formula  space group  system  method  typical distance from Al to the nearest Al [Å]  typical distance from Al to the nearest Hf [Å]  typical distance from Al to the nearest N [Å]  typical distance from Hf to the nearest Hf [Å]  typical distance from Hf to the nearest N [Å]  typical distance from N to the nearest N [Å]
hafnium mononitride  Fm-3m, cubic  randomly distributed Al_Hf substitutional defects, 2.9 defects per 100 lattice sites, i.e. 6% of the Hf sublattice  PBEsol  4.77  3.14  2.10  3.15  2.23  3.15